Calculated properties

Compound  Space group  Functional  Formation energy [eV/atom]
CsKSi2  I41/acd  r2SCAN+rVV10  -0.14